HSE06 predicts that interstitial hydrogen near the interfaces of SiO2 with the two polar faces of Al0.25Ga0.75N (3.4 Å into the Al0.25Ga0.75N from interface 1, the metal face, (0001), of Al0.25Ga0.75N against SiO2, bonded to 1 N at charge +1, bonded to 2 Al + 1 Ga at charge -1) (remark: one site in one model; a metastable level; the H stays a proton, with its electrons on the stack's own atoms; its depth differs with its charge; this method missed its lab check) has a +1/0 trap level above the Al0.25Ga0.75N valence band edge of 3.51 eV, a trap level (+1/0) below E_C of Al0.25Ga0.75N of 0.21 eV, a (+1/0) charge transition level above the VBM of amorphous SiO2 of 4.45 eV, an E_CBM(a-SiO2) − ε(+1/0) of 3.03 eV, a 0/-1 trap level above the Al0.25Ga0.75N valence band edge of 2.08 eV and a trap level (0/-1) below E_C of Al0.25Ga0.75N of 1.64 eV. HISS predicts that the Ga_Si defect near the interface of Si3N4 with the polar faces of Al0.25Ga0.75N (1.9 Å deep in a-Si3N4 beyond interface no. 1 (metal-polar Al0.25Ga0.75N(0001)), site bound to 4 N) (remark: one site in one model; a metastable level in HSE06; the defect moves or rebonds away from this site; the same calculation in HSE06 missed its lab check) has a 0/-1 trap level above the Al0.25Ga0.75N valence band edge of 1.38 eV. r2SCAN gives an interstitial H atom near the interface of Al2O3 with Al0.25Ga0.75N(0001) (a-Al2O3/Al0.25Ga0.75N(0001) (Ga face) interface 1, 5.1 Å into the a-Al2O3, 1 O bonded at q = +1, 2 Al bonded at q = -1) (remark: one site in one model; its depth differs with its charge; the same calculation in HSE06 missed its lab check) a +1/-1 trap level above the Al0.25Ga0.75N valence band edge of 2.58 eV.